| Formula | Space group | Method | Result |
|---|---|---|---|
| La2CuIn | P4/mmm, no. 123 | DFT-r2SCAN | g(E_F) 0.80 per eV per atom |
| RbPdTeO6 | P312, no. 149 | DFT-r2SCAN | mean net atomic charge of Rb from Bader analysis 0.92 e; mean net atomic charge of Pd from Bader analysis 1.62 e; mean net atomic charge of Te from Bader analysis 3.35 e; mean net atomic charge of O from Bader analysis -0.98 e |
| RbMgNpBr6 | P-31c, no. 163 | r2SCAN+U | average atomic basin volume of rubidium from Bader analysis 30.5 Å^3; average atomic basin volume of magnesium from Bader analysis 6.1 Å^3; average atomic basin volume of neptunium from Bader analysis 22.4 Å^3; average atomic basin volume of bromine from Bader analysis 42.9 Å^3 |
| Sr3In4Pb | Cmcm, no. 63 | DFT-r2SCAN | compression modulus 37 GPa |
| BaCaMgBi2 | Cmc2_1, no. 36 | r2SCAN+rVV10 | Ca quadrupolar coupling constant C_Q (absolute value) 1.16 MHz; Ca NQR frequency ν_NQR (highest line) 0.247 MHz; V_zz(Mg) 0.86 ×10²¹ V/m²; EFG asymmetry (Mg) 0.75; Mg quadrupolar coupling constant C_Q (absolute value) 4.16 MHz; Mg NQR frequency ν_NQR (highest line) 1.15 MHz |
| Cu3Zn(P2O7)2 | P2_1/c, no. 14 | DFT-r2SCAN | electron density-of-states effective mass 19 m0; N_c at 300 K 2.1e+21 per cm³; separation between the lowest conduction band and the next one of the same spin 0.00 eV; hole DOS mass m_dh 24 m0; N_v at 300 K 3e+21 per cm³; separation of the two highest valence bands in the VBM spin channel 0.00 eV |
| C17H14ClNO2 | P-1, no. 2 | r2SCAN+rVV10 | CBM effective mass 4.20 m0 |
| Y6NiRh5 | Cmmm, no. 65 | DFT-r2SCAN | average atomic basin volume of yttrium from Bader analysis 14.7 Å^3; average atomic basin volume of nickel from Bader analysis 21.5 Å^3; average atomic basin volume of rhodium from Bader analysis 25.6 Å^3 |